Computed values

Crystal	Symmetry	Case	Functional	Remark	Result
N1 Ti1	Fm-3m	in the unit cell of HfN	LDA (VWN)	-	near-Fermi-level density of states (DOS, window half-width ≈ 0.2 eV) 0.542 states/eV per atom; Fermi-surface average of vF 5.808 10⁵ m/s
Bi1 Cu1 Ni3 Sn2	Cm	under uniaxial strain of -2% in the [001] direction	PBEsol	-	near-Fermi-level density of states (DOS, window half-width ≈ 0.2 eV) 0.486 states/eV per atom; energy relative to the unstrained structure 2.008 meV per atom; longitudinal stress in uniaxial tension (+) or compression (−) -2.195 GPa
Pt2Ge	P63/mmc	-	PBE	-	near-Fermi-level density of states (DOS, window half-width ≈ 0.2 eV) 0.521 states/eV per atom
Al2NP	P-4m2	+2.4% biaxial strain in the (110) plane	PBEsol	doubtful	near-Fermi-level density of states (DOS, window half-width ≈ 0.2 eV) 0.112 states/eV per atom
Bi2 Pt1	I4/mmm	-	PBE	-	near-Fermi-level density of states (DOS, window half-width ≈ 0.2 eV) 0.436 states/eV per atom; Fermi-surface average of vF 7.819 10⁵ m/s
Mo1 Pt1 S4	P-3m1	in the unit cell of PtMoSe4	rev-vdW-DF2	doubtful	near-Fermi-level density of states (DOS, window half-width ≈ 0.2 eV) 0.300 states/eV per atom
ordered Hf0.5Zr0.5N	P4/mmm	under uniaxial strain of +1% in the [100] direction	PBEsol	-	near-Fermi-level density of states (DOS, window half-width ≈ 0.2 eV) 0.306 states/eV per atom; Fermi-surface average of vF 10.14 10⁵ m/s; energy relative to the unstrained structure 1.232 meV per atom; longitudinal stress in uniaxial tension (+) or compression (−) 3.493 GPa
O6 Pb2 Ru1 Ta1	P4/mmm	under uniaxial strain of -1% in the [001] direction	PBEsol	-	near-Fermi-level density of states (DOS, window half-width ≈ 0.2 eV) 0.322 states/eV per atom; spin polarization near the Fermi level -36.38 %; largest local magnetic moment (spin contribution) 0.695 μ_B; energy relative to the unstrained structure 1.454 meV per atom; longitudinal stress in uniaxial tension (+) or compression (−) -3.455 GPa
PtCoNiSi6	Imm2	-	LDA	-	near-Fermi-level density of states (DOS, window half-width ≈ 0.2 eV) 0.172 states/eV per atom
BaLu2Ta	P-6m2	-	rSCAN	-	near-Fermi-level density of states (DOS, window half-width ≈ 0.2 eV) 1.219 states/eV per atom; Fermi-surface average of vF 2.894 10⁵ m/s
As1 W1	I41md	-	MS2	-	near-Fermi-level density of states (DOS, window half-width ≈ 0.2 eV) 0.616 states/eV per atom; Fermi-surface average of vF 4.195 10⁵ m/s
Lu8 Te1	P-62m	under uniaxial strain of -3% in the [11-20] direction	r2SCAN	-	near-Fermi-level density of states (DOS, window half-width ≈ 0.2 eV) 0.837 states/eV per atom; energy relative to the unstrained structure 7.289 meV per atom; longitudinal stress in uniaxial tension (+) or compression (−) -2.769 GPa